capacitor at V = 0 (film: wurtzite Zn0.67Mg0.33O (0001), both electrodes: CoAl (001) with Al termination), 8 cation planes thick, ordered alloy with zigzag chains of the rarer cation, CsCl-type CoAl strained to fit the film, single domain, planes counted from the interface that the polarization points away from / r2SCAN+rVV10 (remark: not checked against measurements; an interface reacted) / out-of-plane polar cation-anion offset in cation plane 1: 0.61 Å / out-of-plane polar cation-anion offset in cation plane 2: 0.63 Å / out-of-plane polar cation-anion offset in cation plane 3: 0.62 Å / out-of-plane polar cation-anion offset in cation plane 4: 0.61 Å / out-of-plane polar cation-anion offset in cation plane 5: 0.60 Å / out-of-plane polar cation-anion offset in cation plane 6: 0.59 Å
slab of hexagonal wurtzite Ga0.67Sc0.33N(0001) in contact on both sides with the B-terminated surface of short-circuited ZrB2(0001) electrodes, film 8 cation planes thick, ordered alloy with zigzag chains of the rarer cation, AlB2-type ZrB2 electrodes strained to fit it, ideal sharp interfaces, uniformly polarized single domain, first plane at the interface the polarization points away from / r2SCAN+rVV10 (remark: not checked against measurements) / out-of-plane polar cation-anion offset in cation plane 1: 0.53 Å / out-of-plane polar cation-anion offset in cation plane 2: 0.62 Å / out-of-plane polar cation-anion offset in cation plane 3: 0.61 Å / out-of-plane polar cation-anion offset in cation plane 4: 0.60 Å / out-of-plane polar cation-anion offset in cation plane 5: 0.60 Å / out-of-plane polar cation-anion offset in cation plane 6: 0.60 Å
capacitor at V = 0 (film: wurtzite Al0.67Sc0.33N (0001), both electrodes: TiN (111) with Ti termination), 8 cation planes thick, ordered alloy with zigzag chains of the rarer cation, rock-salt TiN strained to fit the film, abrupt single-domain model, with Sc in place of all the outermost cations at its top interface, polarized away from the top interface, planes counted from the interface that the polarization points away from / r2SCAN+rVV10 (remark: not checked against measurements; the electrode is strained by up to 5.6%) / out-of-plane polar cation-anion offset in cation plane 1: 1.00 Å / out-of-plane polar cation-anion offset in cation plane 2: 0.69 Å / out-of-plane polar cation-anion offset in cation plane 3: 0.57 Å / out-of-plane polar cation-anion offset in cation plane 4: 0.57 Å / out-of-plane polar cation-anion offset in cation plane 5: 0.57 Å / out-of-plane polar cation-anion offset in cation plane 6: 0.57 Å
Pt(111)/Pca2_1-Hf0.5Zr0.5O2(111)/Pt(111) junction in short circuit, 6 cation planes thick, ordered alloy, fcc Pt strained to fit the film, abrupt single-domain model, polarization counted from cubic fluorite, polarized from bottom to top, with one O vacancy just under cation plane 3 from the bottom (by its place in the cubic fluorite), on a site that is threefold in the bulk, one per 45 Å², neutral cell, planes counted from the interface that the polarization points away from / r2SCAN+rVV10 (remark: not checked against measurements; an electrode reconstructed; the defect may be spread over several sites) / out-of-plane polar cation-anion offset in cation plane 1: -0.26 Å / out-of-plane polar cation-anion offset in cation plane 2: -0.17 Å / out-of-plane polar cation-anion offset in cation plane 3: 0.11 Å / out-of-plane polar cation-anion offset in cation plane 4: 0.14 Å / out-of-plane polar cation-anion offset in cation plane 5: 0.17 Å / out-of-plane polar cation-anion offset in cation plane 6: 0.23 Å
capacitor at V = 0 (film: wurtzite AlN (0001), both electrodes: TiN (111) with Ti termination), 8 cation planes thick, rock-salt TiN strained to fit the film, abrupt single-domain model, with 1/3 N added for each outermost cation at its top interface, polarized away from the top interface, planes counted from the interface that the polarization points away from / r2SCAN+rVV10 (remark: not checked against measurements) / out-of-plane polar cation-anion offset in cation plane 1: 0.54 Å / out-of-plane polar cation-anion offset in cation plane 2: 0.59 Å / out-of-plane polar cation-anion offset in cation plane 3: 0.58 Å / out-of-plane polar cation-anion offset in cation plane 4: 0.58 Å / out-of-plane polar cation-anion offset in cation plane 5: 0.58 Å / out-of-plane polar cation-anion offset in cation plane 6: 0.58 Å
short-circuited capacitor of tetragonal P4mm PbZr0.5Ti0.5O3(001) with Ir-terminated IrAl(001) electrodes, 17 cation planes thick, ending in (Zr,Ti)O2, ordered alloy, CsCl-type IrAl strained to fit the film, abrupt single-domain model, planes counted from the interface that the polarization points away from / r2SCAN+rVV10 (remark: not checked against measurements; the electrode is strained by up to 5.7%) / out-of-plane polar cation-anion offset in cation plane 1: 0.27 Å / out-of-plane polar cation-anion offset in cation plane 2: 0.38 Å / out-of-plane polar cation-anion offset in cation plane 3: 0.31 Å / out-of-plane polar cation-anion offset in cation plane 4: 0.41 Å / out-of-plane polar cation-anion offset in cation plane 5: 0.31 Å / out-of-plane polar cation-anion offset in cation plane 6: 0.41 Å
short-circuited metal-insulator-metal stack (metal: W(110), insulator: wurtzite Al0.67Sc0.33N(0001)), 8 cation planes thick, ordered alloy with zigzag chains of the rarer cation, bcc W strained to fit the film, abrupt single-domain model, polarized from bottom to top, with one N moved from the film's outermost layer into the electrode at the top interface, one per 83 Å², neutral cell, planes counted from the interface that the polarization points away from / r2SCAN+rVV10 (remark: not checked against measurements) / out-of-plane polar cation-anion offset in cation plane 1: 0.53 Å / out-of-plane polar cation-anion offset in cation plane 2: 0.51 Å / out-of-plane polar cation-anion offset in cation plane 3: 0.51 Å / out-of-plane polar cation-anion offset in cation plane 4: 0.51 Å / out-of-plane polar cation-anion offset in cation plane 5: 0.51 Å / out-of-plane polar cation-anion offset in cation plane 6: 0.51 Å